First-principles data

compound; symmetry; case; theory; computed bandgap [eV]; measured
Li3InAl2Se6 (lithium indium aluminum selenide); I-4; -; GGA-PBEsol; 2.31; -
B2PBi; R3m; -; HSE06; 0.46; -
CsAuHgTe2; Cmme; -; r2SCANh; 1.48; -
ZnTe (zinc telluride); P6422; -2.4% biaxial strain in the (11-20) plane; GGA-PBEsol; 0.38; unstrained ZnTe (F-43m): band gap = 2.26 eV (298 K)
FrBiBr6 (francium bismuth bromide); R-3; +2.25% biaxial strain in the (11-20) plane, other dimensions held; PBE0-1/3+SOC; 2.50; -
PtSe (platinum selenide); R3m; -; GGA-PBEsol; 0.00; -
GaSb3Se4Te2; R3m; +1.6% biaxial strain in the (0001) plane; HISS; 0.37; -
Li2PbGeS4; I-42m; -2.4% uniaxial strain along [001]; HSE06; 3.11; unstrained Li2PbGeS4 (tetragonal, I-42m): band gap = 2.41 eV
CrGa2O4 (chromium gallium oxide); P-3m1; -; HSE06; 0.00; -
CaGa2P2O7; R32; on the lattice of CaGa2As2O7; LDA; 3.19; -
ScO2 (scandium oxide); C2/m; +3% uniaxial strain along [100], other dimensions held; HSE06; 5.17; -
BaSrLu2Se6 (barium strontium lutetium selenide); Cm; -; HSE06; 2.82; -
hexagonal WSi2; P6422; -; GGA-PBEsol; 0.00; WSi2 (hexagonal, P6222): band gap = 0.4 eV (film, thermal gap from intrinsic region above 800 K, metastable phase, sheet resistivity vs temperature)
HgCdZn2Se4; Pmm2; -; HSE06; 1.27; -
La6MoO12 (lanthanum molybdenum oxide); R-3; -; r2SCAN+D3(BJ); 2.78; -
IrAgCuAl; F-43m; on the lattice of IrPdCuAl; HSE06; 0.00; -